Task: estimate the PBEsol result for La6ZnGa5 (100) in Immm, #71 (7.9 Å thick film).
Answer: surface energy 0.99 J/m2

Q: What does PBEsol give for AgCuS (100) in Pnma, #62 (7.9 Å thick film)?
A: The surface energy is 0.70 J/m2.

Q: What does r2SCAN give for CsBeCl3 (110) in C2/m, #12 (14.0 Å thick film)?
A: The surface energy is 0.13 J/m2.

Task: estimate the HSE06 result for TiVGe (001) in I4/mmm, #139 (6.9 Å thick film) (remark: doubtful: it includes the strain energy of another functional's geometry).
Answer: surface energy 1.73 J/m2

Q: What does HISS give for AgInTiS3 (010) in Cmcm, #63 (15.1 Å thick film) (remark: doubtful: it includes the strain energy of another functional's geometry)?
A: The surface energy is 0.38 J/m2.

Q: What does SevenNet-l3i5 (machine-learned potential) give for the (110) surface of TiTaMnIr in F-43m (4.3 Å film)?
A: The surface energy is 1.63 J/m2.

Q: What does HSE06 give for RhNi2Te6 (11-20) in P-31m, #162 (13.4 Å thick film) (remark: doubtful: it includes the strain energy of another functional's geometry)?
A: The surface energy is 0.61 J/m2.

Q: What does vdW-DF3-opt1 give for Cs2PtH4 (100) in P42/mnm, #136 (6.1 Å thick film) (remark: doubtful: it includes the strain energy of another functional's geometry)?
A: The surface energy is 0.23 J/m2.